Computed values

Calculations on In on Hf's site next to interstitial H in monoclinic HfO2 (P21/c) (charge +1, spin 1/2, about C1 symmetry, nucleus: O with 3 Hf at 2.17 to 2.27 Å and 1 In at 2.19 Å, 2.61 Å from the atom with the most spin) with HSE06 hybrid DFT yield a ¹⁷O isotropic hyperfine coupling constant of -1.88 MHz, an anisotropic part b of the ¹⁷O hyperfine interaction (A∥ = a$_{iso}$ + 2b) of -4.22 MHz, an oxygen-17 quadrupole coupling constant (QCC) of -1.34 MHz, a η$_{EFG}$ of 0.06, an atomic spin population (Voronoi partitioning) of 0.022 electrons and a p-orbital spin population in the atom's PAW sphere of 0.021 electrons.
Calculations on an N atom (in a molecule with no bond to the surface; bonded to 2 C and Zr; one of 4 alike) of intact adsorbed Zr(NMe2)4 on trimethylsilylated α-cristobalite SiO$_2$(101) (2.4 OSiMe3/nm², 2.4 OH/nm²) (adsorbed at a surface density of 0.61 × 10¹⁴ per cm²) with r2SCAN ΔSCF on r2SCAN+rVV10 geometries (remark: not checked against measurements; one of several forms of this termination) yield a N 1s CLS (reference: N coordinated to 2 C and 1 Zr in a free Zr(NMe2)4 molecule) of -0.81 eV, an initial-state contribution to the N 1s core-level shift relative to N bonded to 2 C and Zr in gas-phase Zr(NMe2)4 of -0.18 eV and a final-state (screening) part of the N 1s shift relative to N bonded to 2 C and Zr in gaseous Zr(NMe2)4 of -0.63 eV.